CsGaPo₂ in C2/c | r2SCAN | bulk modulus: 16 GPa
Rb2AcF5 in Cmcm | r2SCAN | magnetic moment: 0.0 μB per atom
thallium magnesium cadmium telluride (Tl₂Mg₁₃Cd₄Te₁₈) in Pmm2 | r2SCAN | heat of formation: -0.9 eV atom⁻¹
PuB₆O₁₂ in R3̄ | r2SCAN+rVV10 | mean atomic volume: 11 Å^3/atom
hafnium ruthenium oxide (Hf₁₅RuO₃₂) in P1 | r2SCAN (remark: the magnetic order is undecided) | magnetic moment: 0.0 μB per atom
Pb₆Y₂HfSn₂Te₁₃ in P1̄ | r2SCAN+rVV10 | mean atomic volume: 35 Å^3/atom
neodymium lead germanide (NdPbGe) in Cmcm | r2SCAN | mean atomic volume: 27 Å^3/atom
Zn5In2Sn5N12 in Pc, (120) surface | r2SCAN+rVV10 (remark: may be polar) | surface energy γ: 1.7 J/m2